Calculated properties

Task: estimate the LDA result for perovskite CaTiO3 with 2 La for Ca and 1 Ca vacancy in 8 formula units (lowest arrangement found, stress-free, space group Pmm2, pseudocubic axes a ≤ b ≤ c) (remark: not checked against measurements; the perovskite cell's tilts and polarity may come from its cation order; includes local shifts around the defects).
Answer: avg. Ti polar shift ∥ a 0.000 Å, mean Ti polar displacement ⟨u_b⟩ 0.000 Å and average polar shift of Ti in the c direction 0.127 Å

Task: estimate the r2SCAN+rVV10 result for In-doped rutile TiO2 with 1 In replacing Ti and 1 interstitial Li per 8 formula units (lowest arrangement found, stress-free, space group P1, the ideal rutile cell's axes a ≤ b) (remark: not checked against measurements; functionals disagree on how polar it is; undoped rutile TiO2 comes out much too soft; includes local shifts around the defects).
Answer: avg. Ti polar shift ∥ a 0.019 Å, mean Ti polar displacement ⟨u_b⟩ 0.034 Å and average polar shift of Ti in the c direction 0.013 Å

Task: estimate the PBEsol result for Ca-substituted perovskite SrTiO3 (3 Ca on Sr sites per 8 formula units) (one quasi-random cell, stress-free, space group Pm, pseudocubic axes a ≤ b ≤ c) (remark: not checked against measurements; the perovskite cell's tilts and polarity may come from its cation order; omits the quantum motion that keeps real SrTiO3 non-polar; includes local shifts around the defects).
Answer: avg. Ti polar shift ∥ a 0.000 Å, mean Ti polar displacement ⟨u_b⟩ 0.049 Å and average polar shift of Ti in the c direction 0.086 Å

Task: estimate the PBEsol result for a SrTiO3-based perovskite alloy with 1 La on the Sr sublattice and 1 Al on the Ti sublattice per 4 formula units (lowest arrangement found, (001) film at -1% biaxial strain, space group P2, pseudocubic axes a ≤ b) (remark: not checked against measurements; for one orientation of the dopants; omits the quantum motion that keeps real SrTiO3 non-polar; includes local shifts around the defects).
Answer: avg. Ti polar shift ∥ a 0.000 Å, mean Ti polar displacement ⟨u_b⟩ 0.000 Å, average polar shift of Ti in the c direction 0.004 Å and ionic contribution to the polarization based on formal charges 0.6 μC/cm2

Q: What does r2SCAN+rVV10 give for In-doped rutile TiO2 with 1 In replacing Ti and 1 interstitial H per 8 formula units (lowest arrangement found, stress-free, space group P1, the ideal rutile cell's axes a ≤ b) (remark: not checked against measurements; undoped rutile TiO2 comes out much too soft; includes local shifts around the defects)?
A: The avg. Ti polar shift ∥ a is 0.061 Å, the mean Ti polar displacement ⟨u_b⟩ is 0.017 Å, the average polar shift of Ti in the c direction is 0.010 Å and the ionic contribution to the polarization based on formal charges is 11.2 μC/cm2.

Task: estimate the LDA result for Be-doped rutile TiO2 (1 Be on Ti sites and 1 on interstitial sites per 8 f.u.) (lowest arrangement found, stress-free, space group P1, the ideal rutile cell's axes a ≤ b) (remark: not checked against measurements; the rutile cell is partly reconstructed; undoped rutile TiO2 comes out much too soft; includes local shifts around the defects).
Answer: avg. Ti polar shift ∥ a 0.017 Å, mean Ti polar displacement ⟨u_b⟩ 0.015 Å and average polar shift of Ti in the c direction 0.000 Å

Q: What does r2SCAN+rVV10 give for oxygen-deficient Ga-doped rutile TiO2 (2 Ti-site Ga and 1 O vacancy in 8 f.u.) (lowest arrangement found, (110) film at 0% biaxial strain, space group Cm, the ideal rutile cell's axes a ≤ b) (remark: not checked against measurements; functionals disagree on whether it's polar; for one orientation of the dopants; undoped rutile TiO2 comes out much too soft; includes local shifts around the defects)?
A: The avg. Ti polar shift ∥ a is 0.059 Å, the mean Ti polar displacement ⟨u_b⟩ is 0.059 Å and the average polar shift of Ti in the c direction is 0.068 Å.

Task: estimate the LDA result for a perovskite-type SrTiO3/SrZrO3 superlattice with (001) interfaces (1 and 1 cation planes in turn, stress-free, space group Pc, pseudocubic axes a ≤ b) (remark: not checked against measurements; its symmetry isn't settled; omits the quantum motion that keeps real SrTiO3 non-polar).
Answer: avg. Ti polar shift ∥ a 0.098 Å, mean Ti polar displacement ⟨u_b⟩ 0.098 Å and average polar shift of Ti in the c direction 0.012 Å

Task: estimate the LDA result for anatase TiO2 co-doped with 1 In on Ti and 1 F on O sites per 8 formula units (lowest arrangement found, stress-free, space group Cmm2, the ideal anatase cell's axes a ≤ b) (remark: not checked against measurements; includes local shifts around the defects).
Answer: avg. Ti polar shift ∥ a 0.000 Å, mean Ti polar displacement ⟨u_b⟩ 0.000 Å, average polar shift of Ti in the c direction 0.046 Å and ionic contribution to the polarization based on formal charges 4.8 μC/cm2

Q: What does PBEsol give for rutile TiO2 with 2 Al for Ti and 2 interstitial Li in 8 formula units (lowest arrangement found, stress-free, space group C2, the ideal rutile cell's axes a ≤ b) (remark: not checked against measurements; undoped rutile TiO2 comes out much too soft; includes local shifts around the defects)?
A: The avg. Ti polar shift ∥ a is 0.000 Å, the mean Ti polar displacement ⟨u_b⟩ is 0.000 Å, the average polar shift of Ti in the c direction is 0.020 Å and the ionic contribution to the polarization based on formal charges is 0.4 μC/cm2.

Q: What does PBEsol give for (Dy, F) co-doped rutile TiO2 with 1 Dy replacing Ti and 1 F replacing O in 8 formula units (lowest arrangement found, stress-free, space group Cm, the ideal rutile cell's axes a ≤ b) (remark: not checked against measurements; undoped rutile TiO2 comes out much too soft; includes local shifts around the defects)?
A: The avg. Ti polar shift ∥ a is 0.058 Å, the mean Ti polar displacement ⟨u_b⟩ is 0.058 Å, the average polar shift of Ti in the c direction is 0.004 Å and the ionic contribution to the polarization based on formal charges is 14.9 μC/cm2.

Task: estimate the LDA result for rutile TiO2 with 1 Gd for Ti and 1 interstitial H in 8 formula units (lowest arrangement found, stress-free, space group P1, the ideal rutile cell's axes a ≤ b) (remark: not checked against measurements; undoped rutile TiO2 comes out much too soft; includes local shifts around the defects).
Answer: avg. Ti polar shift ∥ a 0.073 Å, mean Ti polar displacement ⟨u_b⟩ 0.051 Å and average polar shift of Ti in the c direction 0.012 Å

Q: What does PBEsol give for anatase TiO2 co-doped with 1 Mg on Ti and 2 F on O sites per 16 formula units (lowest arrangement found, stress-free, space group C2, the ideal anatase cell's axes a ≤ b) (remark: not checked against measurements; includes local shifts around the defects)?
A: The avg. Ti polar shift ∥ a is 0.008 Å, the mean Ti polar displacement ⟨u_b⟩ is 0.008 Å, the average polar shift of Ti in the c direction is 0.000 Å and the ionic contribution to the polarization based on formal charges is 2.2 μC/cm2.

Task: estimate the r2SCAN+rVV10 result for (Pb, Ta) co-doped rutile TiO2 with 1 Pb and 2 Ta on Ti sites in 8 formula units (lowest arrangement found, stress-free, space group Cm, the ideal rutile cell's axes a ≤ b) (remark: not checked against measurements; undoped rutile TiO2 comes out much too soft; includes local shifts around the defects).
Answer: avg. Ti polar shift ∥ a 0.119 Å, mean Ti polar displacement ⟨u_b⟩ 0.119 Å and average polar shift of Ti in the c direction 0.052 Å

Q: What does PBEsol give for perovskite SrTiO3 with 2 La for Sr and 2 Al for Ti in 8 formula units (one quasi-random cell, stress-free, space group Cm, pseudocubic axes a ≤ b ≤ c) (remark: not checked against measurements; functionals disagree on whether it's polar; omits the quantum motion that keeps real SrTiO3 non-polar; includes local shifts around the defects)?
A: The avg. Ti polar shift ∥ a is 0.014 Å, the mean Ti polar displacement ⟨u_b⟩ is 0.002 Å and the average polar shift of Ti in the c direction is 0.002 Å.

Task: estimate the LDA result for (Dy, Ta) co-doped rutile TiO2 with 1 Dy and 1 Ta on Ti sites in 8 formula units (lowest arrangement found, stress-free, space group Cm, the ideal rutile cell's axes a ≤ b) (remark: not checked against measurements; its symmetry isn't settled; undoped rutile TiO2 comes out much too soft; includes local shifts around the defects).
Answer: avg. Ti polar shift ∥ a 0.029 Å, mean Ti polar displacement ⟨u_b⟩ 0.029 Å and average polar shift of Ti in the c direction 0.003 Å